Simulation summary

## chalcopyrite AgAlS2 (I-42d), neutral Al vacancy, 40-atom cell, from the pure elements
DFT (PBEsol) results
E_f: 5.5 eV

## tetragonal CaIr₂SiGe (P4/nmm), neutral iridium-on-germanium antisite, pure-element reservoirs, 30-atom supercell
DFT (r2SCAN) results
E_f: 1.0 eV

## orthorhombic MgPt₄Ni₂Pd₂ intermetallic (Imm2)
DFT-LDA results
remark: doubtful: it includes the strain energy of another functional's geometry
heat of formation: -0.2 eV/atom

## (010) orthorhombic NiGe surface (Pnma), 5.1 Å thick
vdW-DF-cx results
workfunction: 4.4 eV

## tetragonal MgPt₂Ga intermetallic (P4/mmm), nickel at the platinum position, 1-in-16 replacement
DFT (r2SCAN) results
cell parameter a: 4.051 Å
c: 3.610 Å
mean dopant-site bond length (CN = 12): 2.730 Å
ΔV_atom/V_atom: -0.810 %

## cubic MgRhCuSn intermetallic (F4̄3m)
BEEF-vdW results
electronic density of states near the Fermi level (within about 0.4 eV): 0.410 states/eV per atom

## tetragonal V₂Cr₃MoMn₆ intermetallic (I4mm)
SevenNet-l3i5 (machine-learned potential) results
heat of formation: -0.2 eV/atom

## CuO (P42/mmc), Au substituting for Cu, 1 in 16
BLYP results
electronic density of states near the Fermi level (within about 0.4 eV): 0.548 states/eV per atom

## rhombohedral magnesium nickel oxide MgNiO₃ (R3̄)
PET-OMAD-S (machine-learned potential) results
wavenumber of the lowest-lying optical phonon at the Brillouin zone centre (negative if imaginary): 260.3 1/cm

## (001) orthorhombic plutonium silicide PuSi surface (Pnma), 11.2 Å thick
DFT (PBEsol) results
⟨dNN⟩: 2.658 Å
film thickness t from the outermost nuclear positions: 9.615 Å
minimum distance between any two atoms: 2.393 Å

## tetragonal lanthanum scandium phosphide LaScP (I4/mmm)
HISS+SOC results
electronic density of states near the Fermi level (within about 0.2 eV): 0.869 states/eV per atom

## monoclinic ordered Sn₀.₅Ge₀.₅Sb₂Te₄ (C2/m)
DFT-LDA results
calculated band-gap energy: 0.3 eV

## Co5PdNi6 (Cmmm), (010) surface, 10.4 Å film
PBEsol+DMFT results
largest screened d-shell local moment in the paramagnetic phase: 1.891 μB
maximum equal-time d-shell moment: 1.967 μB

## infinite-layer SrCuO2 (P4/mmm), Re substituting for Sr, 1 in 8
r2SCAN+D3(BJ) results
remark: doubtful: differences from other cells or methods may come from unequal k-meshes, smearings or other settings
maximum spin magnetic moment on a single atom: 1.317 μB

## orthorhombic Rh₃PtAl₄ intermetallic (Pmmm)
PET-OMat-S (machine-learned potential) results
atomic volume: 14 Å3/atom

## tetragonal rhodium zinc antimonide Rh₄Zn₃Sb (I4/mmm), lead at the antimony position, 1-in-4 replacement
DFT (r2SCAN) results
substitutional energy: 1.1 eV